Computed values

[PBEsol] rhombohedral Al3Ni2(0001) surface (#166), 9.9 Å thick film: workfunction = 4.3 eV
[LDA] zinc blende InP: Hill-averaged shear modulus GH = 34.10 GPa, E_VRH = 88.20 GPa, elastic stiffness constant C11 = 101.0 GPa, elastic stiffness constant C12 = 56.24 GPa, elastic stiffness constant C44 = 45.20 GPa, Poisson's ratio νH in the Hill approximation = 0.293; vs measured: shear modulus 34 GPa, Young's modulus 86 GPa, C11 101.1 GPa (zincblende, 300 K), C12 57.6 GPa (single crystal, 298 K), C44 46 GPa (cubic ZnS structure), Poisson's ratio 0.36
[EAM (force field)] cubic Ni(001) surface (#225), 6.9 Å thick film: surface energy = 1.6 J m⁻²; vs measured: Ni (Fm-3m): mean surface energy 2.28 J/m²
[WC] CuAuAgSn (F-43m): DOS near EF (about ±0.4 eV) = 0.248 states/eV per atom
[MACE-MPA-0 (machine-learned potential)] orthorhombic Al3PAs2 (#44), neutral Al vacancy (next to 2 As and 2 P), 30-atom cell, chemical potentials of the pure elements: E_f = 3.7 eV
[r2SCAN+rVV10] rhombohedral BN, free-standing 2D crystal, 1L: IP = 6.1 eV
[PET-OMat-S (machine-learned potential)] tetragonal W2Mo(001) surface (#139), 18.9 Å thick film: surface energy = 3.9 J m⁻²
[revPBE] trigonal HgZnS2(11-20) surface (#156), 7.9 Å thick film: electron affinity (EA) = 4.1 eV
[PBE] TaSe2, free-standing 2D crystal: workfunction = 5.4 eV
[PBE+D3(BJ)] monoclinic MgZnCl4 (#10), neutral Zn vacancy, 24-atom supercell: mean radial displacement of the defect's first coordination shell (positive outward) = 0.055 Å, maximum host-atom displacement Δr_max = 0.324 Å
[r2SCAN] tetragonal BaNiS2 (#129): DOS near EF (about ±0.2 eV) = 0.382 states/eV per atom
[PBE] 2H-ZnSe(10-10) surface, 6.9 Å thick film: computed VBM–CBM gap = 1.9 eV; vs measured: bulk ZnSe (wurtzite, P63mc): band gap 2.83 eV (300 K)
[PBEsol] monoclinic La5YO9 (#8): a = 20.07 Å, unit-cell edge length b = 3.872 Å, lattice parameter c = 5.993 Å
[PBE] WMoO6 (Amm2), Ta substituting for Mo, 1 in 4: substitution energy = -1.1 eV
[WC] cubic Cs4SnS4 (#215), N-on-S substitution, substitution level 1/16 (remark: doubtful: it includes the strain energy of another functional's geometry): substitution energy = 4.1 eV
[PBE] tetragonal LuAlO3 (#140): volumetric mass density = 8.196 g cm⁻³, avg. NN distance rNN = 1.967 Å, a = 5.223 Å, lattice parameter c = 7.425 Å, mean interatomic distance between lutetium and its 12 nearest neighbouring atoms = 2.631 Å; vs measured: LuAlO3 (perovskite, Pnma): density 8.34 g/cm³ (single crystal)
[PBEsol] monoclinic Hf2Ta3C5 (#12), neutral Ta vacancy (site 1 of 2), 30-atom supercell: mean radial displacement of the defect's first coordination shell (positive outward) = 0.082 Å, maximum host-atom displacement Δr_max = 0.086 Å
[rev-vdW-DF2] monoclinic SnPt2S6 (#12) (remark: doubtful): hole eff. mass (directional harmonic avg.) = 1.433 mₑ
[r2SCAN+rVV10] monoclinic SnPtSe4 (#12): effective mass of electrons = 0.34 mₑ
[optB88-vdW] trigonal Mn3FeTe4(10-10) surface (#164), 3.5 Å thick film: net spin moment = 1.7 μB/atom
[HSE03] trigonal Al2GaNP2(11-20) surface (#156), 5.5 Å thick film: computed VBM–CBM gap = 1.3 eV
[PBE] triclinic GeSiS3O (#1): effective mass of electrons = 1.04 mₑ
[PBE+D3(BJ)] Ga2Al2Se3S (P3m1), Cl substituting for Se (site 5 of 6), 1 in 18: a = 3.704 Å, lattice parameter c = 31.87 Å, ⟨dNN⟩ (dopant site, 3-fold coordination) = 2.541 Å, lattice volume change on a per-atom basis = -0.230 %
[r2SCAN+D3(BJ)] rhombohedral Bi2Te3 (#166), free-standing 2D crystal, 1L (remark: doubtful: it includes the strain energy of another functional's geometry): cleavage energy = 0.3 J m⁻²